When an Au_W center in tungsten hemicarbide [P-31m, trigonal] (1/18 substitution) is calculated with PET-MAD-S 1.6 (machine-learned potential), the substitution energy is 3.2 eV. We ran PET-MAD-S 1.6 (machine-learned potential) on Sr substituting for Ba in Li2BaCaP2 [P-3m1] (1 in 4) and found that its substitution energy is 0.0 eV. When a Ge_Ta center in 1T-tantalum disulphide [P-3m1, trigonal] (1/9 substitution) is calculated with PET-OMat-S (machine-learned potential) (remark: doubtful: it includes the strain energy of another functional's geometry), the substitution energy is 2.5 eV. We ran r2SCAN on vanadium incorporated on the Zn sublattice (site 1 of 3) in Cd3HgZn3Te7 [R3m, rhombohedral] (1/9 substitution) and found that its substitution energy is 0.7 eV. We ran r2SCAN on an Ag_Pt center (11-fold site) in Pt7ZnSi2 [I4/mmm, tetragonal] (1/21 substitution) and found that its substitution energy is 0.8 eV. When a Nb_Ta center in HfZrTa2Ge2 [I4mm, tetragonal] (1/10 substitution) is calculated with r2SCAN, the substitution energy is -0.2 eV. We ran PET-OMAD-S (machine-learned potential) on Sr substituting for Na in Na3Ca3InP4 [P63mc] (1 in 12) and found that its substitution energy is -0.9 eV. When an Au_Pd center in PdCuAl2 [Fm-3m, cubic] (1/8 substitution) is calculated with optB88-vdW (remark: doubtful: it includes the strain energy of another functional's geometry), the substitution energy is 1.2 eV. We ran HSE06 on a Cd_Al center (site 3 of 3) in Sc2InAl3N6 [Pmm2, orthorhombic] (1/12 substitution) and found that its substitution energy is 6.1 eV. When an Ir_Ga center in β-gallium monoselenide [P63/mmc, hexagonal] (1/16 substitution) is calculated with HSE06+D3(BJ) (remark: doubtful: it includes the strain energy of another functional's geometry), the substitution energy is 3.1 eV. We ran PBEsol on a W_Sc center in Sc2NbSi2 [P4/mbm, tetragonal] (1/12 substitution) and found that its substitution energy is 0.8 eV. When a Sr_La center in LaPdGa5 [P4/mmm, tetragonal] (1/4 substitution) is calculated with SOGGA (remark: doubtful: it includes the strain energy of another functional's geometry), the substitution energy is 1.1 eV. When a Zn_Ni center (next to 9 Ni and 3 Sn) in Ni5Sn [R32, rhombohedral] (1/20 substitution) is calculated with r2SCAN (remark: doubtful: it includes the strain energy of another functional's geometry), the substitution energy is -0.1 eV. When a Zr_La center (6-fold site) in La3Al2 [P4/mbm, tetragonal] (1/18 substitution) is calculated with r²SCAN+SOC (remark: doubtful: it includes the strain energy of another functional's geometry), the substitution energy is 0.7 eV. We ran r2SCAN on a Hf_V center in VZn7 [Fm-3m, cubic] (1/4 substitution) and found that its substitution energy is -0.1 eV. When a Si_B center in Sr3B2O6 [R-3c, rhombohedral] (1/8 substitution) is calculated with PBEsol, the substitution energy is 2.0 eV. When a Sb_Al center in rhombohedral BiAlO3 (1/8 substitution) is calculated with r²SCAN+D3(BJ), the substitution energy is 7.9 eV. When a Pb_Sb center in silver antimony disulfide [Pnma, orthorhombic] (1/8 substitution) is calculated with HSE06 (remark: doubtful: it includes the strain energy of another functional's geometry), the substitution energy is 0.5 eV. We ran r2SCAN on Ir substituting for Sn in Sr2SnO4 [P42/ncm] (1 in 4) and found that its substitution energy is 3.5 eV. We ran HSE06 on an Ag_Li center in LiIrSn4 [Fmmm, orthorhombic] (1/4 substitution) (remark: doubtful: it includes the strain energy of another functional's geometry) and found that its substitution energy is 1.3 eV. We ran optB88-vdW on a Sn_Ti center in TiAl2 [I41/amd, tetragonal] (1/8 substitution) (remark: doubtful: it includes the strain energy of another functional's geometry) and found that its substitution energy is 3.0 eV. We ran MACE-MPA-0 (machine-learned potential) on Al substituting for Si (site 6 of 14) in GeSi7 [P1] (1 in 28) and found that its substitution energy is 0.4 eV. When P substituting for Cu in Cu3AsS4 [P-43m] (1 in 12) is calculated with PET-OMat-S (machine-learned potential), the substitution energy is 1.0 eV. When In substituting for Cd (site 4 of 7) in Cd7SSe2Te4 [Cm] (1 in 14) is calculated with r2SCAN, the substitution energy is 0.9 eV.